With RPBE, we obtain for the fcc Ir(111) / about 10 Å of melt-quenched W2N / fcc Ir(111) junction (the lowest in energy of 3 small samples, listed from the bottom up, close-packed rows parallel, the two leads aligned) (remark: the same calculation in r2SCAN missed its lab check; a learned potential made the glass) an unrelaxed work of separation at the weakest rigid cut of 3.28 J/m², a relaxed W_sep at the weakest rigid cut of 3.14 J/m², an unrelaxed Wad, lower Ir/W2N of 5.69 J/m² and an unrelaxed work of separation of the W2N/upper Ir interface of 5.86 J/m².
With ωB97X-D3(BJ), we obtain for gaseous BF3(OMe2)⁻ (doublet, in loosely held pieces, anion of: (dimethyl ether)trifluoroboron) a Hirshfeld charge of the boron atom of 0.20 e, a q_Hirshfeld per F atom of -0.28 e, a Hirshfeld atomic spin population of boron of 0.00 and a Hirshfeld atomic spin population of each F of 0.00.
With r2SCAN+rVV10, we obtain for (cyclopentadienyl)tris(dimethylamido)hafnium adsorbed on a full inhibitor layer of hexafluoroacetylacetone (enol) (bound by Hhfac → C5HO2F6* + ½ H2; 2.5 per nm²) on clean ruthenium (0001) surface (1.57 nm² supercell) (remark: not checked against measurements) a molecular E_ads, negative for exothermic adsorption of -0.83 eV.
Calculations on (Ca, Hf) co-doped layered hexagonal AlN with 25% Ca and 25% Hf on the cation sites, layers held flat (stress-free, Al24Ca12Hf12N48 SQS supercell, one configuration) with HSE06 on r2SCAN+rVV10 geometries (remark: not checked against measurements) yield an energy referenced to the wurtzite polymorph of 103.2 meV per formula unit.
With ωB97M-V//ωB97X-D3(BJ), we obtain for the gas-phase dissociation BCl(OMe)⁻ → B(OMe) + Cl⁻ (remark: not checked against measurements) a dissociation energy D_0 of 0.45 eV.
With HSE06 on r2SCAN geometries, we obtain for an O atom (bonded to 2 In, 1 Ga and 1 Zn; 3.82 Å from the defect) at an O vacancy holding one H (charge -1; as H on metal; the missing O was bonded to 3 In; nearest metals In at 2.1 Å, In at 2.1 Å, In at 2.2 Å, Ga at 3.3 Å and In at 3.3 Å) in amorphous oxide with a metal composition of In:Ga:Zn = 2:1:2 (remark: such values missed their lab check; a learned potential made the glass; metals trap two of the electrons, and in HSE06 such forms are almost never as stable as charge +1) a nuclear quadrupole coupling constant C_Q of ¹⁷O of -2.66 MHz.
Calculations on the transition state in the aqueous oxidation of the Ge-Sn bond of GeH2(OH)-SnH3 (a cluster model of GeSn) by H2O2 (3 further explicit waters, etchant at 1 mol/L, one-step oxidation; at this point: Ge-O forms, Sn-O forms, Ge-Sn breaks, O-O breaks and 2 H transfers) with B3LYP-D4/C-PCM yield a r(Ge–Sn_leaving) of 2.801 Å, an abs(ν_imag) of 558 cm-1, a bond-forming Ge–O distance of 2.279 Å and a ∠(forming bond, bond to LG) of 60 deg.
With PBEsol on rescaled r2SCAN geometries, we obtain for cleavage through a sheet of Zr on Al sites in the (111) plane of Al (space group Fm-3m) (3.63 Zr per nm² or 1 per 4 primitive cells of the plane, neutral cell, cut between atomic planes 2.30 Å apart) (remark: not checked against measurements) a Griffith work of fracture after relaxation (both fracture surfaces together) of 2.15 J/m².